compound, space group, system, method, remark, result
Nb, Im-3m, "free-standing [110] nanowire (d = 0.83 nm), 14-atom repeat unit", r²SCAN, "this method missed its lab check on elements' work functions; magnetic here, unlike the bulk, perhaps spuriously", work function 3.42 eV
"N-covered Ir(111) at a coverage of 5.2 N atoms/nm², starting from the clean surface", -, 0.76 nm² surface cell, RPBE//r2SCAN+rVV10, r2SCAN+rVV10 missed its lab check on level shifts, work function 5.72 eV; change in work function from the unmodified surface 0.36 eV
"I-covered Al(111) at a coverage of 10.9 I atoms/nm², starting from the clean surface", -, 0.83 nm² surface cell, rev-vdW-DF2//r2SCAN+rVV10, "a rebuilt layer, which a real surface needn't reach; r2SCAN+rVV10 missed its lab check on level shifts", work function 5.47 eV; change in work function from the unmodified surface 1.23 eV
an adlayer of AlF on Al-terminated γ-TiAl(110), -, 1.37 nm² cell, rev-vdW-DF2, at best metastable in rev-vdW-DF2, work function (11.7 per nm²) 5.35 eV
NH2-covered Si-terminated MnP-type RhSi(011) (cell setting b < a < c), -, surface cell area 1.58 nm², rev-vdW-DF2, "the surface itself rearranges; may be far too high, as forms that rebuild the surface were set aside", work function (13.9 per nm²) 2.40 eV; mean Bader charge per adsorbate (13.9 per nm²) -0.65 e
PtAl, P213, "free-standing [100] nanowire (d = 1.58 nm), Al33Pt33 per period, 66 atoms in total", PBEsol on rescaled r2SCAN geometries, this method missed its lab check on elements' work functions, work function 4.62 eV
an adlayer of atomic O on Mo/N-terminated β-Mo2N(001), -, 1.08 nm² cell, rev-vdW-DF2, -, work function (7.4 per nm²) 5.32 eV; mean Bader charge per adsorbate (7.4 per nm²) -0.97 e; work function (9.3 per nm²) 6.04 eV; mean Bader charge per adsorbate (9.3 per nm²) -0.90 e; work function (11.1 per nm²) 5.98 eV; mean Bader charge per adsorbate (11.1 per nm²) -0.95 e
NiSi, Pnma, "substrate-free layer, 0.77 nm thick, parallel to the (100) plane, 12 atomic layers, Si termination top and bottom, bulk-truncated d_12(Si–Ni) = 0.87 Å, ordered F adatoms (5.4 nm⁻²) on the top face only", RPBE on rescaled r2SCAN geometries, this method missed its lab check on elements' work functions, work function (mean of the top and bottom faces) 5.27 eV
an adlayer of atomic F on Mo(321), -, 1.11 nm² cell, rev-vdW-DF2, -, work function (7.2 per nm²) 5.60 eV; mean Bader charge per adsorbate (7.2 per nm²) -0.67 e; work function (10.8 per nm²) 5.55 eV; mean Bader charge per adsorbate (10.8 per nm²) -0.68 e; work function (16.2 per nm²) 6.34 eV; mean Bader charge per adsorbate (16.2 per nm²) -0.64 e
Ru, P63/mmc, "free-standing [0001] nanowire (d = 0.8 nm), 16-atom repeat unit", r²SCAN, "this method missed its lab check on elements' work functions; magnetic here, unlike the bulk, perhaps spuriously", work function 4.37 eV
AlCl/Al3Ta(110) adlayer system with Al termination, -, surface cell area 1.4 nm², rev-vdW-DF2, -, work function (4.3 per nm²) 5.15 eV; mean Bader charge per adsorbate (4.3 per nm²) -0.22 e; work function (5.7 per nm²) 5.49 eV; mean Bader charge per adsorbate (5.7 per nm²) -0.21 e; work function (8.6 per nm²) 5.12 eV; mean Bader charge per adsorbate (8.6 per nm²) -0.12 e
TaP, I41md, "substrate-free layer, 1.14 nm thick, parallel to the (001) plane, 8 atomic planes, top and bottom surfaces differ, upper one terminated by Ta", PBEsol on rescaled r2SCAN geometries, this method missed its lab check on elements' work functions, work function (mean of the top and bottom faces) 4.92 eV
pristine TiN(100), -, "inhibitor layer of diethyl sulfide (bound by Et2S → C2H5S* + C2H5*), supercell area 1.78 nm², surface density 0.6 molecules per nm²", r2SCAN+rVV10, -, work function 3.27 eV
N(CH3)2/CoSi2(111) adlayer system with Si termination, -, surface cell area 1.12 nm², rev-vdW-DF2, -, work function (3.6 per nm²) 3.21 eV; mean Bader charge per adsorbate (3.6 per nm²) -0.67 e; work function (4.5 per nm²) 3.19 eV; mean Bader charge per adsorbate (4.5 per nm²) -0.69 e; work function (5.4 per nm²) 3.30 eV; mean Bader charge per adsorbate (5.4 per nm²) -0.70 e
MoP, P-6m2, "free-standing [2-1-10] nanowire (d = 0.83 nm), Mo6P6 per period, 12 atoms in total", r²SCAN, "this method missed its lab check on elements' work functions; magnetic here, unlike the bulk, perhaps spuriously", work function 4.20 eV
TaAs, I41md, "substrate-free layer, 0.45 nm thick, parallel to the (112) plane, 4 atomic planes, top and bottom surfaces differ, upper one terminated by Ta", PBEsol on rescaled r2SCAN geometries, this method missed its lab check on elements' work functions; counted from a Fermi level inside its gap, work function (mean of the top and bottom faces) 4.55 eV
one Pd atom on a suspended graphene membrane with two adjacent carbon atoms missing, -, "adsorption site, 70-atom periodic sheet", r2SCAN+rVV10, -, work function (on the atom's side) 4.51 eV
atomic Cl adlayer on Co/Si-terminated CoSi(100), -, surface cell area 1.17 nm², rev-vdW-DF2, -, work function (6.0 per nm²) 5.87 eV; mean Bader charge per adsorbate (6.0 per nm²) -0.60 e; work function (6.8 per nm²) 6.11 eV; mean Bader charge per adsorbate (6.8 per nm²) -0.57 e
TiSi, Pnma, "free-standing [010] nanowire (d = 0.85 nm), Ti7Si7 per period, 14 atoms in total", r²SCAN, "this method missed its lab check on elements' work functions; magnetic here, unlike the bulk, perhaps spuriously", work function 3.81 eV
one Zn atom on free-standing graphene with a six-atom hole (one ring) whose 6 rim atoms each carry one H, -, "where it lands, in a periodic sheet of 72 atoms", r2SCAN+rVV10, -, work function (on the atom's side) 4.22 eV
"rearranged form of bare C54-TiSi2(001), after adsorbing 3.8 Cl per nm²", -, 1.57 nm² surface cell, rev-vdW-DF2//r2SCAN+rVV10, "a rebuilt layer, which a real surface needn't reach", work function 5.55 eV; change in work function from the unmodified surface 0.97 eV
Ni adlayer on the Si-terminated NiSi2(111) surface, -, surface cell area 1.15 nm², rev-vdW-DF2, -, work function (0.9 per nm²) 4.71 eV; mean Bader charge per adsorbate (0.9 per nm²) -0.28 e; work function (2.6 per nm²) 4.60 eV; mean Bader charge per adsorbate (2.6 per nm²) -0.27 e
TaN, P-6m2, "substrate-free layer, 0.72 nm thick, parallel to the (0001) plane, 5-atomic-layer slab, Ta termination on both surfaces, ordered O overlayer adsorbed on the upper one at a coverage of 6.7 atoms/nm²", RPBE on rescaled r2SCAN geometries, this method missed its lab check on elements' work functions, work function (mean of the top and bottom faces) 5.00 eV
an adlayer of atomic H on Al-terminated θ-CuAl2(001), -, 1.46 nm² cell, rev-vdW-DF2, -, work function (0.7 per nm²) 4.22 eV; mean Bader charge per adsorbate (0.7 per nm²) -0.71 e; work function (2.7 per nm²) 4.36 eV; mean Bader charge per adsorbate (2.7 per nm²) -0.76 e; work function (5.5 per nm²) 4.43 eV; mean Bader charge per adsorbate (5.5 per nm²) -0.79 e
Cu, Fm-3m, "substrate-free layer, 0.51 nm thick, parallel to the (110) plane, 4-layer slab", r²SCAN, this method missed its lab check on elements' work functions, work function 4.43 eV
RuAl, Pm-3m, "substrate-free layer, 0.78 nm thick, parallel to the (111) plane, 9-atomic-layer slab, Al termination on both surfaces, ordered F overlayer adsorbed on the upper one at a coverage of 6.5 atoms/nm²", r²SCAN, this method missed its lab check on elements' work functions, work function (mean of the top and bottom faces) 5.07 eV
N(CH3)2 adlayer on Mo/Si-terminated t-MoSi2(110), -, surface cell area 1.25 nm², rev-vdW-DF2, -, work function (0.8 per nm²) 4.11 eV; mean Bader charge per adsorbate (0.8 per nm²) -0.35 e; work function (1.6 per nm²) 3.68 eV; mean Bader charge per adsorbate (1.6 per nm²) -0.69 e; work function (2.4 per nm²) 3.53 eV; mean Bader charge per adsorbate (2.4 per nm²) -0.59 e
pseudomorphic osmium on tantalum (100), -, film thickness of 3 monolayers, r2SCAN+rVV10, -, work function 4.34 eV; shortest distance from the first layer to substrate Ta 2.73 Å; Bader charge per atom of the first layer -0.81 e; magnitude of the top layer's Hirshfeld spin moment per atom 0.19 μB; top layer's d-band centre relative to the Fermi level -1.81 eV
layer of adsorbed methylcyclopentadienyl on Rh(211), -, surface cell area 1.07 nm², rev-vdW-DF2, "a forced packing, past saturation", work function (3.7 per nm²) 3.41 eV; mean Bader charge per adsorbate (3.7 per nm²) -0.31 e; work function (4.7 per nm²) 3.71 eV; mean Bader charge per adsorbate (4.7 per nm²) -0.22 e; work function (5.6 per nm²) 3.70 eV; mean Bader charge per adsorbate (5.6 per nm²) -0.20 e
an adlayer of atomic F on Ru/Si-terminated CsCl-type RuSi(110), -, 0.97 nm² cell, rev-vdW-DF2, "the surface itself rearranges; at best metastable in rev-vdW-DF2; lies above a mixture of thinner and denser layers in rev-vdW-DF2; may be far too high, as forms that rebuild the surface were set aside", work function (14.4 per nm²) 6.98 eV; mean Bader charge per adsorbate (14.4 per nm²) -0.82 e; work function (15.4 per nm²) 6.97 eV; mean Bader charge per adsorbate (15.4 per nm²) -0.83 e
C2H5/Al3Ti(110) adlayer system with Al termination, -, surface cell area 1.4 nm², rev-vdW-DF2, -, work function (0.7 per nm²) 4.35 eV; mean Bader charge per adsorbate (0.7 per nm²) -0.70 e; work function (2.9 per nm²) 4.41 eV; mean Bader charge per adsorbate (2.9 per nm²) -0.68 e; work function (4.3 per nm²) 4.42 eV; mean Bader charge per adsorbate (4.3 per nm²) -0.68 e
pseudomorphic hafnium on titanium (0001), -, film thickness of 2 monolayers, r2SCAN+rVV10, the slab's magnetism may be an artefact, work function 4.65 eV; shortest distance from the first layer to substrate Ti 3.03 Å; magnitude of the top layer's Hirshfeld spin moment per atom 0.49 μB; top layer's d-band centre relative to the Fermi level 1.71 eV